compound  space group  system  method  calculated energy gap [eV]  expt.
W2C  Pbcn  +2.4% uniaxial strain along [001]  DFT-PBE  0.00  unstrained W2C (orthorhombic, Pbcn): band gap = 0 eV (metallic, no gap)
ordered Mg₀.₂₅Hg₀.₅Zn₀.₂₅Te  Pmm2  -  HSE06@PBE  1.06  -
Sc₅InN₆  P2/m  under biaxial strain of +1.6% in the (001) plane  DFT-HSE06  1.50  -
FeMoPBi  Pm  -  vdW-DF-C09  0.00  -